DFT results

HISS + transition-state theory with a kT/h prefactor gives nitrogen vacancy (V_N) in the vicinity of the Si3N4/Si(001) interface (0.3 Å into the amorphous Si3N4 from interface 1, total charge +1, reaction: among the atoms of the N vacancy + H2, a step that breaks H-H and forms Si-H, Si-N and Si-H) (remark: one path at one site in one model; a more direct path may be much lower; not checked against measurements) a log10 of the zero-point-corrected reverse rate per second (at 125 °C) of -18.7 and a log10 of the zero-point-corrected reverse rate per second (at 400 °C) of -5.5. transition-state theory on optB88-vdW//r²SCAN+rVV10 gives the reaction [C6H5S]* + HfCl4 → Cl* + [C6H5S]HfCl3 at a full inhibitor layer of benzenethiol (bound by PhSH → C6H5S* + ½ H2; 5.4 per nm²) on bare Cu(111) (1.48 nm² cell, gas at 10 Pa) (remark: not checked against measurements; with estimated vibrations) a log10 of the rate constant of desorption of the gaseous product in s⁻¹ (250 °C) of 11.5. r²SCAN+rVV10 gives one N2 molecule in hydrogenated amorphous SiC with 42 atomic percent hydrogen (simulated as Si40C44H60) (lowest-energy site in one cell, centered 2.3 Å from the nearest atom of the pristine glass, shortest contact N–H 2.43 Å) (remark: not checked against measurements; the glass is a bond-switching model) a solution energy (from the free gas, negative if bound) of 0.01 eV and a zero-point correction to the solution energy of 0.04 eV. r²SCAN+rVV10//rev-vdW-DF2 predicts that MoOCl4* + B* → MoOCl3* + BCl* on Mo(110) (23.2 B/nm² precoverage) (periodic surface cell of 1.12 square nanometres) (remark: the same calculation in rev-vdW-DF2 missed its lab check on clean surfaces' barriers; the barrier may be too high, as the path starts above the reactants' lowest state; DFT didn't follow the whole path) has a reverse activation barrier from the separately adsorbed products of 2.89 eV. DFT (r2SCAN) gives a Ga atom (neighbours O at 1.84, 1.90 and 1.91 Å; H at 1.53 Å; nearest metal Ga at 2.87 Å; 1.53 Å from the defect) at an O vacancy holding one H (charge -1; as H on metal; the missing O was bonded to 1 In, 2 Ga and 1 Zn; nearest metals Zn at 1.5 Å, Ga at 1.8 Å, Ga at 2.1 Å, Zn at 2.6 Å and In at 3.6 Å) in a-InGaZnO (In:Ga:Zn = 2:3:1) (remark: such values missed their lab check; a learned potential made the glass; metals trap two of the electrons, and in HSE06 such forms are almost never as stable as charge +1) a quadrupole coupling C_Q of ⁷¹Ga of -37.6 MHz and a field-gradient asymmetry η of 0.80. PBEsol ΔSCF on r²SCAN+rVV10 geometries gives a Mg atom (in C5H5Mg; bonded to 5 C, and to 2 Ru and Al of the surface) of reacted MgCp2 (split into C5H5Mg (on Al and Ru) and C5H5 (on Ru)) on bare RuAl(110) (coverage 1.00 per nm²) (remark: not checked against measurements; other products may be lower) a core-level Mg 2p3/2 binding-energy shift (relative to Mg bonded to 10 C in gaseous MgCp2, after adding the adsorbate-free surface's work function) of -2.22 eV. r²SCAN+rVV10 predicts that polar orthorhombic (space group No. 29) Hf0.5Zr0.5O2 co-substituted with La (3.12% of cation sites) and Sc (3.12% of cation sites) plus compensating O-site vacancies (1.56% of O sites) (no applied stress, Hf15Zr15LaScO63 quasirandom supercell (one configuration), homogeneous reversal via polar-spacer layer interchange) (remark: this method missed its lab check; another path to the same state is lower; real films switch at far lower fields) has an intrinsic coercive field from the path's steepest slope (forward) of 16.7 MV/cm and an intrinsic coercive field from the path's steepest slope (backward) of 14.0 MV/cm. r²SCAN-D4//ωB97X-D3(BJ) predicts that the gas-phase dissociative electron attachment e⁻ + c-C2H4O → C2H3O (SMILES [CH]1CO1) + H⁻ (parent molecule: ethylene oxide) (remark: not checked against measurements) has a thermochemical threshold energy at 0 K of 3.52 eV.